Within r²SCAN+rVV10, the reaction TaCl5 → TaCl4* + Cl* at a full inhibitor layer of aniline (bound by aniline → C6H6N* + ½ H2; 2.0 per nm²), less one molecule per cell, on pristine W(110) (1.48 nm² surface unit cell) (remark: the inhibitors move aside, over an unknown barrier) is found to have a reacting Ta-Cl distance at the transition state of 3.12 Å, a reacting Ta-W distance at the transition state of 3.08 Å and a reacting Cl-W distance at the transition state of 2.49 Å.